At the harmonic transition-state theory on RPBE//rev-vdW-DF2 level, the reaction IrCp(CO)2* → Ir(cyclo[CCHCHCHCH])(CO)2* + H* on Ir(211) (remark: a pose with a barely broken bond is lower; it probably has a faster way to split) shows a log10 of the forward rate constant in s⁻¹ at 200 °C of 8.4, a log10 of the forward rate constant in s⁻¹ at 300 °C of 9.4 and a log10 of the forward rate constant in s⁻¹ at 400 °C of 10.2.

At the r2SCAN-D4/SMD//B3LYP-D4 level, F⁻-mediated hydrolysis of the Si–O linkage in the SiO₂ model compound Si(OH)₃-OSiH₃ under aqueous conditions (3 additional explicit water molecules, 1 M etchant, associative mechanism) (remark: this method missed its lab check; the change with temperature is unreliable) shows a lg(k/s⁻¹) per bond from Eyring theory at 80 °C and c(etchant) = 1 mol/L of 1.6.

According to PBE0-D3(BJ), gaseous [GaCl2(SMe)]2 has a Ga-L bond length (L bound through Cl) of 2.139 Å, a Ga-L bond length (L bound through S) of 2.348 Å, an intrinsic atomic orbital partial charge on the central gallium of 0.61 e, a net Bader charge on the Ga center of 1.51 e and a M–M distance, where M is the central atom of 3.147 Å.

According to HSE06, a Ga dangling bond (backed by three N) near the interface of SiO2 on GaN(1-100) (0.7 Å into the GaN from interface 2, Fermi level at the VBM of GaN, against H2 molecules) (remark: one site in one model; not checked against measurements) has a formation energy of the defect in charge state +1 relative to the same site passivated by hydrogen of -1.89 eV, a formation energy of the defect in charge state 0 relative to the same site passivated by hydrogen of 1.01 eV and a formation energy of the defect in charge state -1 relative to the same site passivated by hydrogen of 4.80 eV.

At the PBEsol ΔSCF on r2SCAN geometries level, the Al_C–N_C pair in C (carbon) in Fd3̄m (charge 0, atom: C with 3 C at 1.50 to 1.51 Å and 1 Al at 1.76 Å, 1.8 Å from the defect) (remark: such values missed their lab check) shows a C 1s core-level shift relative to the perfect crystal of -2.13 eV.

According to PBEsol, a stack of orthorhombic Hf0.5Zr0.5O2 between W(001) electrodes (remark: one small model of the interface) has an areal density of electrons transferred to the electrode (Bader) of -1.98 per nm².

At the optB88-vdW//rev-vdW-DF2 level, the reaction SiFN(CH3)2* → SiN(CH3)2* + F* on Si-terminated tetragonal MoSi2(112) (remark: not checked against measurements; the surface itself rearranges) shows a reaction energy for separately adsorbed reactants and products of 0.02 eV.

At the rev-vdW-DF2//r2SCAN+rVV10 level, (cyclopentadienyl)tris(dimethylamido)hafnium adsorbed on a full inhibitor layer of methanesulfonic acid (bound by MeSO3H → CH3SO3* + ½ H2; 5.7 per nm²), less one molecule per cell, on clean Ru(0001) (simulation cell cross-section 1.57 nm²) (remark: not checked against measurements) shows an adsorption energy for molecular (undissociated) adsorption, negative if favourable of -0.57 eV.

According to rev-vdW-DF2//r2SCAN+rVV10, the reaction Cl(g) → Cl(surface) on initially clean InP(110) after adsorption of 4.1 Cl atoms per nm² (1.47 nm^2 surface supercell) (remark: r2SCAN+rVV10 missed its lab check on metals; a rebuilt layer, which a real surface needn't reach) has a mean differential reaction energy over the range from zero to this coverage of -3.26 eV.

At the DD-r2SCAN level, the C_O–N_O pair in monoclinic gallium(III) oxide (most stable geometry for each charge state) (remark: not checked against measurements) shows a trace of the relaxation volume tensor for q = -1, E_F at the VBM of 6.1 Å3, a relaxation volume in charge state -1 with the Fermi level at the conduction band minimum of -1.1 Å3, a rate of change of the formation energy with equibiaxial tensile strain in (001), charge -1, Fermi level at the top of the valence band of -280 meV/% and a linear coefficient of E_f(ε) for uniaxial stress in the [100] direction, ε > 0 in tension, charge state -1, ε_F at the VBM of -88 meV/%.

According to transition-state theory on HSE06-D3(BJ)//r2SCAN+rVV10, the reaction [C4H11O3Si]* + Ru(tmm)(CO)3 → [C4H11O3Si]Ru(tmm)(CO)2* + CO (Ru(tmm)(CO)3 = tricarbonyl(trimethylenemethane)ruthenium) at a full inhibitor layer of butyltrihydroxysilane (bound by Si(nBu)(OH)3 → SiC4H11O3* + H*; 2.8 per nm²) on methylated amorphous SiO₂ with 2.8 Si-CH₃/nm² and 1.4 OH/nm² (model of SiOCH) (supercell area 1.45 nm², p_gas = 10 Pa) (remark: not checked against measurements; one patch of a glass that a learned potential made; the slab may have a lower form; with estimated vibrations) has an E_a,des of the gaseous product at 250 °C (Arrhenius) of 0.13 eV and a log10 of the rate coefficient for desorption of the gaseous product in s⁻¹ at 250 °C of 12.8.

According to rev-vdW-DF2, an adlayer of atomic Si on Si-terminated PtSi(011) (axes b < a < c) (cell cross-section 1.58 nm^2) (remark: not checked against measurements; lies above a mixture of thinner and denser layers in rev-vdW-DF2) has a mean energy of formation per adsorbate from SiH₄(g) and H₂(g) at 2.5 per nm² of -0.13 eV and a mean energy of formation per adsorbate from SiH₄(g) and H₂(g) at 5.1 per nm² of -0.12 eV.

According to harmonic transition-state theory on rev-vdW-DF2, the decomposition of adsorbed cyclo[CCH₂CHCHCHCH₂CH₂CH] to adsorbed cyclo[CCHCH₂CH₂CHCHCHCH] and adsorbed H on Si-terminated IrSi(011) (cell axes b < a < c) (remark: this method missed its lab check on barriers) has a log10 of the forward rate constant in s⁻¹ at 200 °C of 8.5, a log10 of the forward rate constant in s⁻¹ at 300 °C of 9.4, a log10 of the forward rate constant in s⁻¹ at 400 °C of 10.0 and a common logarithm of the rate constant of the back reaction in s⁻¹ per site, at 300 °C and unit coverages of 8.8.

According to scalar-relativistic PBE0, the N + Hf system (two neutral atoms in free space) (lowest state found, E(AB) − E(A) − E(B)) (remark: not checked against measurements; lacks spin-orbit coupling, which matters here) has an energy relative to the separated atoms at R = 0.8 Å of 130.9 eV, an energy relative to the separated atoms at R = 0.9 Å of 73.59 eV, an energy relative to the separated atoms at R = 1 Å of 40.35 eV, an energy relative to the separated atoms at R = 1.1 Å of 21.03 eV, an energy relative to the separated atoms at R = 1.2 Å of 9.475 eV and an energy relative to the separated atoms at R = 1.3 Å of 2.449 eV.

At the HISS level, Ga_N in hexagonal gallium(III) nitride (spin magnetic moments of 1 and 2 μB in charge states +3 and +2, respectively, metastable in charge state +2) (remark: one charge is never the lowest (negative U); one vibration describes it poorly; such values missed their lab check) shows a HR factor, q = +3, starting at the q = +2 geometry of 39, an effective vibrational energy ħΩ of the charge +3 state along the +3/+2 configuration coordinate of 22 meV, a HR factor, q = +2, starting at the q = +3 geometry of 93, an effective vibrational energy ħΩ of the charge +2 state along the +3/+2 configuration coordinate of 16 meV and an emission FWHM at 0 K for electron capture in charge state +3 of 0.36 eV.

According to ωB97M-V//ωB97X-D3(BJ), gaseous SF3Br (name: bromotrifluorosulfur) (remark: not checked against measurements) has a vertical ionization energy of 11.73 eV, a vertical electron affinity of 0.96 eV and an EA_adiab of 2.48 eV.

At the PBE0-D3(BJ) level, the gas-phase reaction SiH3(OH) → SiH3 + OH (remark: not checked against measurements) shows a BDE at 298 K of 490.3 kJ mol⁻¹ and an entropy of reaction at 298 K and 1 bar of 143 J/(mol K).

According to r2SCAN + a Boltzmann size-effect model, LiRuGa₂ in Fm3̄m (monocrystalline with (001) top facet, current flow in the plane of that facet and normal to [110], zero surface specularity) (remark: not checked against measurements; its bulk resistivity comes from a calculation that missed its lab check) has a ρ(295 K) of a square wire, w = h = 5 nm of 39.7 uOhm cm, a ρ(295 K) of a square wire, w = h = 10 nm of 31.1 uOhm cm and a ρ(295 K) of a square wire, w = h = 20 nm of 27.0 uOhm cm.

According to r2SCAN, Co migration by the vacancy mechanism in NiSi in Pnma (on Ni's site, paired with a vacancy of Ni, axes b < a < c) has a Q_B(Co, TS) from Bader charge analysis of -0.28 e, a Co magnetic moment at the saddle point of 1.06 μ_B, a relaxation volume ΔV_rel at the transition state of -1.8 Å3, a nearest cobalt-silicon distance at the transition state of 2.11 Å and a nearest cobalt-nickel distance at the transition state of 2.56 Å.

According to rev-vdW-DF2, single-atom P adsorbate on the mixed Al+Sc termination of Al₃Sc(111) (remark: this method missed its lab check) has a reaction energy of formation from gaseous PH₃ and gaseous H₂ of -1.27 eV.

At the r2SCAN+rVV10 level, the reaction Ru(tmm)(CO)3 → RuC7H6O3* (in which the surface's Si-N bond parts; Ru(tmm)(CO)3 = tricarbonyl(trimethylenemethane)ruthenium) on NH₂/OH/NH-terminated amorphous Si₂N₂O (1.7, 3.4 and 3.4 groups/nm², respectively) (simulation cell cross-section 1.18 nm²) (remark: one patch of a glass that a learned potential made; the slab has a lower form) shows a d_TS(O–Si) of the bond formed in the reaction of 1.99 Å, a d_TS(C–N) of the bond formed in the reaction of 1.75 Å, a d_TS(Si–N) of the bond cleaved in the reaction of 1.89 Å and a lower bound on the imaginary frequency of the transition state of 241 cm⁻¹.

At the TASK on r2SCAN geometries level, Si₃Ge (P-4m2) with 12.5% of the Ge atoms replaced by P (1.5×10²¹ cm⁻³) (ordered-alloy model without spin-orbit coupling, periodic arrangement of neutral dopant atoms, undoped bulk r2SCAN cell dimensions) (remark: not checked against measurements) shows a ΔE_V on doping (host-core aligned) of -0.127 eV, a retained spectral weight at the valence band maximum (VBM) of 96 %, a P-projected weight of the valence-band edge of 2.5 %, a CBM energy of the doped crystal relative to the pristine CBM, after alignment at the host cores of -0.174 eV, a spectral weight P_Km(k) of the conduction band edge state of 97 % and a percentage contribution of phosphorus to the conduction band minimum (CBM) of 7.8 %.

According to r2SCAN, ruthenium at the coincidence-lattice interface of copper (111) with the nitrogen-terminated (0001) face of WC-type TaN (1 solute per 0.66 nm², 4:3 surface unit cell match, twist angle 30°, TaN strain -0.6% and -0.6%) (remark: not checked against measurements; an idealized interface, with no sites tried inside the TaN; the fracture surfaces are metastable) has a ΔE_seg^s, bulk Cu substitutional site → Cu fracture surface (negative if segregation is favored) of 0.15 eV.

According to rev-vdW-DF2//r2SCAN+rVV10, the reaction Al(HCOO)3* → Al vacancy + Al(HCOO)3(g) at a top Al atom (originally bonded to 5 F) on α-AlF₃(011̄2), five-coordinated site (1.92 nm^2 surface supercell) (remark: not checked against measurements; a state may be metastable) has a desorption energy of the volatile etch product of 4.33 eV.

According to r2SCAN, Zn migration along the Σ5 (310)[001] symmetric tilt grain boundary in fcc Cu (remark: this method missed its lab check) has an Arrhenius activation energy for diffusion along [001], including any point-defect formation term of 0.81 eV.

According to optB88-vdW//rev-vdW-DF2, TaNI₂* decomposition to TaI₂* + N* on the N termination of ε-TaN(101̄1) (remark: the same calculation in rev-vdW-DF2 missed its lab check) has an energy barrier for the surface reaction from the adsorbed initial state of 1.50 eV.

According to HSE06 on r2SCAN geometries, a Zn atom (bonded to 4 O; 3.79 Å from the defect) at an O vacancy (charge 0; the missing O was bonded to 3 In and 1 Ga; nearest metals Ga at 1.7 Å, In at 2.2 Å, In at 2.5 Å, In at 2.6 Å and Zn at 3.1 Å) in amorphous indium gallium zinc oxide with an atomic ratio of In:Ga:Zn = 1:3:2 (remark: such values missed their lab check; a learned potential made the glass) has a C_Q(⁶⁷Zn) of 18.6 MHz.

According to r2SCAN, interstitial H in amorphous InGaZnO4 of low density (4.75 g/cm³) (mean over O sites bonded to 3 In + 1 Ga) (remark: a learned potential made the glass; not checked against measurements) has an energy offset from the mean O site, q = +1 of 0.19 eV.

At the RPBE//r2SCAN+rVV10 level, the reaction HF(g) → F(surface) + 1/2 H2(g) on initially bare Si0.5Ge0.5(100), with buckled dimers (p(2×2)), after adsorbing 1.6 F per nm² (1.23 nm^2 surface supercell) (remark: r2SCAN+rVV10 missed its lab check on metals; one random arrangement of the alloy) shows a mean differential reaction energy over the range from zero to this coverage of -1.41 eV.

According to ωB97M-V/SMD//B3LYP-D4 with 12 explicit outer waters, the aqueous ionization of [Ce(C₂O₄)(H₂O)₆]⁺ to [Ce(C₂O₄)(OH)(H₂O)₄] and H⁺ accompanied by H₂O loss (ligand, in any protonation state: oxalate) (remark: this method missed its lab check; the method's mean absolute error on like measurements is 1.6 log units) has a pK_a at 25 °C of 8.3 and a standard Gibbs energy of reaction (Δ_rG°) at 25 °C of 47.7 kJ mol⁻¹.

At the CCSD(T)//ωB97X-D3(BJ) level, the gas-phase diatomic AuO dissociating to Au + O (remark: not checked against measurements; includes a large, rough spin-orbit shift) shows a 0 K bond dissociation energy of 2.18 eV.

According to harmonic transition-state theory on RPBE//rev-vdW-DF2, the reaction CH3CNCH2* → CH2CNCH2* + H* on Al-terminated θ-CuAl2(001) (remark: the surface itself rearranges) has a common logarithm of the rate constant of the back reaction in s⁻¹ per site, at 300 °C and unit coverages of 3.9.